Calculated properties

[PBEsol on HSE06 geometries] m-O2Zr, pair made of an O monovacancy and a C-on-O substitution (VO–CO), charge -1, spin 1/2, on the O site with 4 Zr at a mean 2.21 Å and the O site with 3 Zr at a mean 2.09 Å, about C1 symmetry, nucleus: Zr with 5 O at 2.07 to 2.32 Å and 1 C at 2.10 Å, 3.47 Å from the atom with the most spin (remark: not checked against measurements): quadrupolar coupling constant of ⁹¹Zr = 44.0 MHz